We ran HSE06-D3(BJ)//r²SCAN+rVV10 on the reaction Ge-H* + MoO2Cl2 → Ge-Cl* + MoHO2Cl (ligand's swap with surface hydrogen) on Ge(100)-(2×1)-H with singly H-terminated dimer atoms (1.28 nm² simulation cell) (remark: not checked against measurements) and found that its Ea (relative to the adsorbed state) is 0.83 eV, its ΔE‡ measured from the infinitely separated reactants is 0.16 eV, its energy barrier of the reverse surface reaction, from adsorbed products is 0.29 eV and its maximum uphill energy along the full pathway through desorption, from any state to any later one is 1.22 eV.
When the reaction O-Hf(OMe)3* + H → O-Hf(OMe)2* + MeOH (ligand's removal by a hydrogen atom; following O-H* + Hf(OMe)4 → O-Hf(OMe)3* + MeOH; the grafted Hf is bonded to one O and one OH of the surface) on α-cristobalite SiO2(101) with 4.9 Q3 silanols (single Si-OH) per nm² (1.63 nm² simulation cell) is calculated with r²SCAN+rVV10 (remark: not checked against measurements), the Ea (relative to the adsorbed state) is 0.44 eV, the ΔE‡ measured from the infinitely separated reactants is 0.28 eV, the energy barrier of the reverse surface reaction, from adsorbed products is 0.26 eV and the maximum uphill energy along the full pathway through desorption, from any state to any later one is 0.96 eV.
When the reaction C4H7O2* + H* → C3H8 + CO2* at a full inhibitor layer of butanoic acid (bound by nPrCOOH + OH* → C4H7O2* + H2O; 5.0 per nm²) on amorphous HfO2 film surface with an areal OH density of 6.7/nm² (1.19 nm² periodic slab model) is calculated with optB88-vdW//r²SCAN+rVV10 (remark: r2SCAN+rVV10 missed its lab check on layers' densities and losses; one patch of a glass that a learned potential made), the activation barrier is 2.90 eV.
When the etch step (*Si)Si(OH)3 + H2O2(g) → *Si(OH) + Si(OH)4(g) (H2O2 breaking the last Si-Si back bond; once the site has reacted with 2 H2O) on (2×1)-reconstructed Si(100) carrying one H on every dimer atom (in-plane supercell area: 1.18 nm2) is calculated with ωB97M-V//r²SCAN+rVV10 (remark: r2SCAN+rVV10 missed its lab check on barriers; a lower path may exist), the activation energy Ea, referenced to the adsorbed state is 1.17 eV, the relative energy of the transition state, with the separated reactants as zero is 0.71 eV and the transition-state energy relative to the adsorbed products is 6.55 eV.
We ran HSE06-D3(BJ)//r²SCAN+rVV10 on the reaction C(CH3)3* → H* + CH2C(CH3)2(g) (β-hydride elimination; the group's β H atom goes to a surface Ge atom that is two bonds from its site) at the two atoms of one dimer (Ge-C(CH3)3 and Ge-H) on otherwise adsorbate-free Si(001)-(2×1) capped by one monolayer of Ge (2.36 nm² simulation cell) (remark: not checked against measurements; a spin crossing wasn't calculated; a state with two lone dangling bonds may have a lower, spin-polarized form) and found that its activation energy is 2.06 eV, its energy barrier of the reverse surface reaction, from adsorbed products is 1.12 eV and its maximum uphill energy along the full pathway through desorption, from any state to any later one is 2.06 eV.
We ran HSE06-D3(BJ)//r²SCAN+rVV10 on the reaction O-H* + SiMe3Cl → O-SiMe3* + HCl (SiMe3Cl = chlorotrimethylsilane) on amorphous Al2O3 film surface with an areal OH density of 7.2/nm² (1.11 nm² periodic slab model) (remark: r2SCAN+rVV10 missed its lab check on barriers; a lower path may exist; one patch of a glass that a learned potential made; other bonds change too; the slab has a lower form) and found that its activation energy Ea referenced to the adsorbed state is 0.45 eV, its transition-state level, with the zero of energy at the separated reactants is -0.40 eV and its largest Ea from a path minimum is 0.71 eV.
We ran r²SCAN+rVV10 on the reaction Hf(MeCp)2Me(OMe) → Hf(MeCp)2Me* + OMe* (Hf(MeCp)2Me(OMe) = methoxo(methyl)bis(methylcyclopentadienyl)hafnium) on clean molybdenum (110) surface (1.12 nm² periodic slab model) (remark: this method missed its lab check on barriers; a higher saddle may lie on the way; crowded by its periodic images; the adsorbed molecule has a nearly broken bond) and found that its activation energy Ea referenced to the adsorbed state is 0.66 eV.
When the reaction O-H* + Ru(PhEt)(Et-chd) → O-Ru(PhEt)(Et-chd·H)* (Ru(PhEt)(Et-chd) = (1-ethyl-1,4-cyclohexadiene)(ethylbenzene)ruthenium) on β-Si3N4(0001) surface terminated with 6.0 OH nm⁻² and 6.0 NH nm⁻² (1.50 nm² periodic slab model) is calculated with r²SCAN+rVV10 (remark: this method missed its lab check on barriers; a lower path may exist; the slab has a lower form), the activation energy Ea referenced to the adsorbed state is 1.02 eV and the transition-state level, with the zero of energy at the separated reactants is 0.11 eV.
We ran HSE06-D3(BJ)//r²SCAN+rVV10 on the etch step *AlF + HF(g) → *AlF-F + H (on 1 N) (HF splitting its H-F bond) on AlN(10-10) with each surface Al terminated by one F and each surface N by one H (lateral cell size: 0.93 nm²) (remark: not checked against measurements; a higher saddle may lie on the way; the saddle covers only a later part of the step) and found that its forward barrier from the adsorbed state is 1.74 eV and its transition-state energy minus the sum of the isolated reactant energies is 1.26 eV.
When the etch step *GaCl2 + *N + HF(g) + HF(g) → *GaCl2-F + *N-H + HF(g) (HF splitting its H-F bond over GaCl2 and N, with a second HF as the proton's relay) on GaN(0001), with three Cl for every four top Ga atoms (in-plane supercell area: 1.05 nm2) is calculated with HSE06-D3(BJ)//r²SCAN+rVV10 (remark: not checked against measurements; a higher saddle may lie on the way; other bonds change too; the polar slab has an unscreened field; the saddle covers only a later part of the step), the activation energy Ea, referenced to the adsorbed state is 1.88 eV, the relative energy of the transition state, with the separated reactants as zero is 0.99 eV and the effective activation energy Ea,eff (largest uphill climb from any state to a later one, desorption included) is 1.88 eV.
We ran RPBE//r²SCAN+rVV10 on the reaction MoO2Br2 → MoO2Br* + Br* on clean TiN(100) (1.16 nm² periodic slab model) (remark: r2SCAN+rVV10 missed its lab check on barriers) and found that its activation energy Ea referenced to the adsorbed state is 0.58 eV and its transition-state level, with the zero of energy at the separated reactants is -1.82 eV.
When the reaction benzotriazole → C6H4N3* + H* (by N-H scission) on clean copper (111) surface (0.88 nm² periodic slab model) is calculated with rev-vdW-DF2//r²SCAN+rVV10 (remark: r2SCAN+rVV10 missed its lab check on barriers), the activation energy Ea referenced to the adsorbed state is 0.82 eV and the transition-state level, with the zero of energy at the separated reactants is 0.03 eV.
When the reaction Si-Si + NH3 → Si-NH2 + H-Si of one molecule with one Si-Si bond in hydrogenated amorphous silicon carbide (a-SiC:H, 42 at.% H, Si40C44H60 cell) (at the bond giving the lowest saddle point located) is calculated with r²SCAN+rVV10 (remark: barely checked against measurements; the glass is a bond-switching model; probably about 0.2 eV too low, to judge by coupled cluster on molecules), the Ea (from the molecule's lowest state next to the bond) is 1.45 eV.
When the reaction SiMe3(NMe2) → SiMe3* + NMe2* (dissociative adsorption) on bare rutile SnO2(110) (1.29 nm² simulation cell) is calculated with HSE06-D3(BJ)//r²SCAN+rVV10 (remark: r2SCAN+rVV10 missed its lab check on barriers; a spin crossing wasn't calculated; sensitive to the slab's thickness; the path was followed in a higher electronic state), the Ea (relative to the adsorbed state) is 0.83 eV, the ΔE‡ measured from the infinitely separated reactants is -0.99 eV and the Ea,overall (largest energy increase from any state to a later one) is 0.83 eV.